First-principles data

- Ge2SbGaTe5 [P3m1], P3m1 order with 30% unlike pairs: PET-OMat-S (machine-learned potential) (remark: doubtful: it includes the strain energy of another functional's geometry) ΔE_f -0.13 eV/atom
- TiWCo4 [R-3m]: DFT-PBEsol calculated band gap 0.00 eV